r2SCAN with semicore states run on underdense amorphous InGaZnO4 of density 4.75 g/cm³, In atom (bonded to 5 O at 2.08 to 2.31 Å), quenched structure 4, no defects (remark: such values missed their lab check, which had only other elements; a learned potential made the glass) finished: quadrupole coupling C_Q of ¹¹⁵In = 321 MHz